First-principles data

| formula | symmetry | case | theory | remark | result |
|---|---|---|---|---|---|
| Zn4SeS3 | P-43m | F on Se's site, an ordered alloy | DFT-HSE06 | this method missed its lab check | highest stable charge state 1 e; lowest stable defect charge state -1 e |
| the reaction NiCl2* → NiCl* + Cl* on Ni-terminated δ-Ni2Si(100) (axes b < a < c) precovered with 11.5 H per nm² | - | 1.05 nm² cell | harmonic transition-state theory on rev-vdW-DF2 | this method missed its lab check on clean surfaces' barriers; the layer rearranges into a higher form than its reference, and a lower one may exist | log10 of the backward rate constant in site⁻¹ s⁻¹ at 300 °C and unit coverages 4.6 |
| V_O in a-Ga-Zn-O (Ga:Zn = 1:5) | - | - | DFT-r2SCAN | a learned potential made the glass; not checked against measurements | σ(Em) for long-range migration from the deepest site, over samples, q = +2 0.15 eV |
| bare Si0.5Ge0.5(100), with buckled dimers (p(2×2)) | - | one impact of a neutral 15 eV Ar atom, incident along the normal, aimed at a point 0.1 Å from the highest Si atom, on a line that passes 0.10 Å from Si 0.9 Å below the top and 1.97 Å from Ge 3.1 Å below the top, slab at 0 K | RPBE on r2SCAN geometries | not checked against measurements; not converged with the k-mesh; one trajectory, not a mean | total-energy difference, final state (relaxed slab, departed species at rest) minus initial state (undisturbed slab, free projectile) 2.16 eV |